Calculated properties

Calculations on Nb_V⁰ in Nb2V2CN3 (space group Imm2, #44) (32-atom cell) with PBE (remark: doubtful) yield an average DOS within approximately ±0.4 eV of the Fermi level of 0.423 states/eV per atom.
With LDA, we obtain for W2Ta2S3Se5 (space group P3m1, #156) an average DOS within approximately ±0.4 eV of the Fermi level of 0.374 states/eV per atom.
Calculations on Ga_Ge in TiGeSi (space group F222, #22) (1 in 12) with r2SCAN+D3(BJ)-ATM yield an average DOS within approximately ±0.4 eV of the Fermi level of 0.368 states/eV per atom.
Calculations on N_i⁰ in L11 PtCu (32-atom cell) with PBEsol yield an average DOS within approximately ±0.4 eV of the Fermi level of 0.517 states/eV per atom.
Calculations on TaZrTe2S2 (space group P2/m, #10) with vdW-DF-cx yield an average DOS within approximately ±0.4 eV of the Fermi level of 0.473 states/eV per atom and a TaZrS4–TaZrTe4 mixing energy (P2/m endmembers as reference) of 15.55 meV/atom.
Calculations on CaHfNi10 (space group P6/mmm) with PBEsol yield an average DOS within approximately ±0.4 eV of the Fermi level of 1.118 states/eV per atom, a DOS spin polarization near EF of -22.37 % and a maximum local spin moment of 0.290 μB.
Calculations on Cd_Al (next to 9 Al and 2 Ru) in RuCuAl12 (space group Amm2, #38) (1 in 48) with PBEsol yield an average DOS within approximately ±0.4 eV of the Fermi level of 0.398 states/eV per atom.
Calculations on corundum-type titanium sesquioxide with r2SCAN (remark: doubtful) yield an average DOS within approximately ±0.4 eV of the Fermi level of 0.419 states/eV per atom.
Calculations on HfPtSe4 (space group P-3m1, #164) with optB88-vdW yield an average DOS within approximately ±0.4 eV of the Fermi level of 0.118 states/eV per atom.
With r2SCAN, we obtain for SnGe (space group C2/m) (under +4.5% of biaxial strain in the (010) plane) an average DOS within approximately ±0.4 eV of the Fermi level of 0.427 states/eV per atom.
Calculations on Br substituting for Te in Pt2S2SeTe (space group Pm) (1 in 4) with optB88-vdW yield an average DOS within approximately ±0.4 eV of the Fermi level of 0.294 states/eV per atom.
Calculations on Nb_V in ZrTi2VC4 (space group Pmmm, #47) (1 in 4) with revTPSS yield an average DOS within approximately ±0.4 eV of the Fermi level of 0.305 states/eV per atom.
With LDA, we obtain for TiMoN2 (space group P-6m2) an average DOS within approximately ±0.4 eV of the Fermi level of 0.478 states/eV per atom.
Calculations on SbO2F (space group P42/mmc) with PBEsol (remark: doubtful) yield an average DOS within approximately ±0.4 eV of the Fermi level of 0.151 states/eV per atom.
With PBE+D3(BJ), we obtain for Si_As (site 7 of 7) in SbAs7 (space group Pm, #6) (1 in 28) an average DOS within approximately ±0.4 eV of the Fermi level of 0.176 states/eV per atom.
With PBEsol, we obtain for Hf2ZrTi3NiAl2 (space group Pm, #6) an average DOS within approximately ±0.4 eV of the Fermi level of 1.042 states/eV per atom and a Hf3Ti3NiAl2–Zr3Ti3NiAl2 mixing energy (Amm2 endmembers as reference) of 3.002 meV/atom.